First-principles data

crystal & system & functional & remark & result \\
\hline
amorphous 3:2:1 indium-gallium-zinc oxide & In atom (bonded to 6 O; 3.47 Å from the defect) at interstitial H (charge -1; as H on metal; nearest metals In at 1.8 Å, Ga at 2.4 Å, Ga at 2.9 Å, In at 2.9 Å and Zn at 3.0 Å) & HSE06 on r2SCAN geometries & such values missed their lab check, which had only other elements; a learned potential made the glass; usually not the lowest form at this charge & quadrupole coupling constant C_Q of ¹¹⁵In -171 MHz \\
amorphous In-Zn oxide (In:Zn = 2:1) & In atom (bonded to 5 O; to 6 O without the defect; 2.58 Å from the defect) at an O vacancy holding one H (charge +1; as H on metal; the missing O was bonded to 2 In and 2 Zn; nearest metals Zn at 2.2 Å, Zn at 2.3 Å, In at 2.3 Å, In at 2.6 Å and In at 3.0 Å) & DFT (r2SCAN) & such values missed their lab check, which had only other elements; a learned potential made the glass; the sign means little, as η is near 1 & quadrupole coupling constant C_Q of ¹¹⁵In 250 MHz; quadrupole asymmetry parameter η 0.91 \\
amorphous indium-zinc oxide (5:1 In:Zn) & In atom (bonded to 5 O; 3.73 Å from the defect) at two interstitial H from a split H2 (charge 0; as one H on metal and a hydroxyl; the metals nearest to either H are In at 1.8 Å, Zn at 2.3 Å, In at 2.6 Å, In at 2.8 Å and In at 3.2 Å) & DFT (r2SCAN) & such values missed their lab check, which had only other elements; a learned potential made the glass & quadrupole coupling constant C_Q of ¹¹⁵In 245 MHz; quadrupole asymmetry parameter η 0.84 \\
amorphous 3:1:1 indium-gallium-zinc oxide & In atom (bonded to 5 O at 2.08 to 2.28 Å), defect-free, quenched sample 8 & HSE06 on r2SCAN geometries & such values missed their lab check, which had only other elements; a learned potential made the glass & quadrupole coupling constant C_Q of ¹¹⁵In 208 MHz \\